Simulation summary

Ru on W sites at the (211) twin boundary in C11b WSi₂, W substitutional site, 1.6 Å off the boundary plane, 1 solute/0.85 nm² | r2SCAN meta-GGA (remark: not checked against measurements) | segregation energy from substitutional solution in the WSi₂ bulk (negative when the solute is bound): -0.74 eV